DFT results

| formula | system | functional | remark | result |
|---|---|---|---|---|
| thermal ALD of Mo on Mo(110) from MoBr4, then HCHO | doses: 10 Pa for 2 s then 100 Pa for 10 s, with 5 s purges | a mean-field microkinetic model on RPBE//rev-vdW-DF2 (worse than guessing on published processes) | this model missed its lab check; saturation is unsure, as dense layers rebuild the surface; no growth of Mo; that may be false, as this functional puts deposition too far uphill | net growth per cycle (GPC) of Mo at 200 °C 0.00 atoms/nm² |
| thermal ALD of Mo3Si on Si-terminated Mo3Si(110) from MoBr4, then SiH4 | doses: 10 Pa for 2 s then 100 Pa for 10 s, with 5 s purges | a mean-field microkinetic model on RPBE//rev-vdW-DF2 (worse than guessing on published processes) | this model missed its lab check; growth from the precursor alone may be false; some by-products' volatility is assumed; self-limited growth, off the film's composition | net growth per cycle (GPC) of Mo at 100 °C 2.2 atoms/nm²; net growth per cycle (GPC) of Si at 100 °C 4.4 atoms/nm² |
| thermally activated (plasma-free) ALD of MoSi2 on tetragonal MoSi2(112) with Si termination, half-cycles in the order MoO2Br2, SiH3Cl | doses: 10 Pa for 2 s then 100 Pa for 10 s, with 5 s purges | a mean-field microkinetic model on RPBE//rev-vdW-DF2 (worse than guessing on published processes) | this model missed its lab check; some by-products' volatility is assumed; saturation is unsure, as dense layers rebuild the surface; no growth of MoSi2, with solid SiO2 favoured; that may be false, as this functional puts deposition too far uphill | net growth per cycle (GPC) of Mo at 200 °C 0.00 atoms/nm²; net growth per cycle (GPC) of Si at 200 °C 0.00 atoms/nm² |